Calculated properties

Formula	Space group	Case	Functional	Remark	Result	experimental value
V3Ag2	Fmmm	-	DFT-r2SCAN	-	mean density of states in a window of roughly ±0.4 eV centred on EF 0.788 states/eV per atom	-
Ba2ScBiO6	R-3	neutral barium vacancy (V_Ba), 30-atom supercell, referenced to the pure elements	optPBE-vdW	doubtful: it includes the strain energy of another functional's geometry	E_form 9.27 eV	-
TiMo5Al2	P-4m2	cadmium-on-aluminum substitution (Cd_Al), 1-in-8 replacement	vdW-DF2	doubtful: it includes the strain energy of another functional's geometry	substitution energy E_sub 2.63 eV	-
NaAcTe2	-	slab model of the (11-20) surface, parent-cubic {110} orientation, with a thickness of about 9 Å	HSEsol	-	theoretical band gap 2.29 eV	-
HfAu2Zn	Fm-3m	-	DFT-r2SCAN	-	a 6.538 angstrom; mass density 15.16 g/cm³; average nearest-neighbor distance 2.831 angstrom; shortest interatomic contact 2.831 angstrom	-
MnB2TiO6	R-3	neutral Ti-on-Mn antisite, 40-atom cell	SCAN+rVV10	-	M_tot per cell 17 Bohr magnetons; largest local magnetic moment (spin contribution) 4.519 Bohr magnetons	-
TiAl2	P63/mmc	-	MS-PBEl	-	mean density of states in a window of roughly ±0.4 eV centred on EF 0.446 states/eV per atom	-
Mg3RhAg2	P-3m1	(10-10) face, 3.9 Å slab	HISS	doubtful	electron work function 3.26 eV	-
CuAu-ordered CuInS2	P-4m2	Se substituting for In, 1 in 8	vdW-DF2	-	M_tot per cell 0.991 Bohr magnetons; largest local magnetic moment (spin contribution) 0.258 Bohr magnetons	-
HgP2	Pna21	(100) face, 4.9 Å slab	DFT-PBEsol	-	ionization energy 4.91 eV	-
Lu2MoO6	I-42m	(101) face, 7.7 Å slab	WC	-	electron affinity χ 2.99 eV	-
CoPdNi4	P3m1	(11-20) face, 3.8 Å slab	HSEsol	-	theoretical band gap 0.00 eV	-
ordered Zr1.5Ti0.5B	Cm	-	SevenNet-l3i5 (machine-learned potential)	-	bulk modulus K 123 GPa	-
NbW3S4Se4	P-6m2	neutral antisite tungsten on the selenium sublattice (W_Se) (site 2 of 2), periodic cell with 36 atoms	HSE12s	-	mean density of states in a window of roughly ±0.4 eV centred on EF 0.174 states/eV per atom	-
UIrSn	P-62m	-	HISS	-	mean density of states in a window of roughly ±0.4 eV centred on EF 0.217 states/eV per atom; spin polarisation in the vicinity of the Fermi level 22.64 %; largest local magnetic moment (spin contribution) 1.974 Bohr magnetons	-
V2NAs	P63/mmc	niobium-on-vanadium substitution (Nb_V), 1-in-16 replacement	SG4	-	substitution energy E_sub 0.20 eV	-
ordered FrBr0.8I0.2	Immm	(100) face, 5.2 Å slab	DFT-HSE06	-	electron affinity χ 1.45 eV	-
La2Ni4AgP3	P-4m2	neutral nickel vacancy (V_Ni) (site 1 of 3), periodic cell with 30 atoms	BEEF-vdW	-	mean density of states in a window of roughly ±0.4 eV centred on EF 0.538 states/eV per atom	-
PdPtSn2S8	P-1	-	SevenNet-l3i5+D3(BJ) (machine-learned potential)	-	E_f -0.44 eV/atom	-
Y2LuScO6	P21/c	(010) face, 8.2 Å slab	DFT-HSE06	-	theoretical band gap 4.68 eV	-
β-ZrSi	Cmcm	-	DFT-HSE06	-	theoretical band gap 0.00 eV	ZrSi (phase not stated): band gap = 0 eV (metallic, no gap)
VAlO3	P21/m	-	vdW-DF2	not the ground state; doubtful: the gap is so narrow that the bands may be inverted	effective mass of electrons 1.67 m0	-
ReFeP	Pnma	(010) surface, 7.5 Å film	TM	-	mean density of states in a window of roughly ±0.2 eV centred on EF 0.787 states/eV per atom; spin polarisation in the vicinity of the Fermi level -14.17 %; largest local magnetic moment (spin contribution) 1.796 Bohr magnetons	-
Mg2AgInS4	Cm	-	DFT-r2SCAN	-	volume 23.5 Å³ per atom	-
Mg2YAu	Cmcm	(010) face, 15.2 Å slab	DFT-r2SCAN	-	mean density of states in a window of roughly ±0.2 eV centred on EF 0.558 states/eV per atom	-
NbNi2	P63/mmc	-	rev-vdW-DF2	-	mean density of states in a window of roughly ±0.4 eV centred on EF 1.369 states/eV per atom	-
Ir4CuGa3	I4/mmm	(100) face, 10.6 Å slab	DFT-r2SCAN	-	mean density of states in a window of roughly ±0.2 eV centred on EF 0.501 states/eV per atom	-
Ti6Al2O	Fm-3m	lead-on-titanium substitution (Pb_Ti), 1-in-24 replacement	TM	-	theoretical occupied-unoccupied gap 0.000 eV	-
PtPdNi2	R3m	(11-20) face, 6.7 Å slab	DFT-r2SCAN	-	surface energy σ 1.96 J/m^2	-
GaSb	-	copper-on-gallium substitution (Cu_Ga), 1-in-16 replacement	r2SCAN+rVV10	doubtful	substitution energy E_sub 0.83 eV	-
TiSiO4	P63mc	-	DFT-HSE06	doubtful: the cell and its end members may not have kept one structure	mixing energy relative to SiO2 and TiO2 in the P63/mmc structure 0.039 meV/atom	-
Sr2Rh4Sn3Bi	P-4m2	neutral tin vacancy (V_Sn) (4-fold site), 30-atom supercell, referenced to the pure elements	DFT-HSE06	doubtful: it includes the strain energy of another functional's geometry	E_form 1.86 eV	-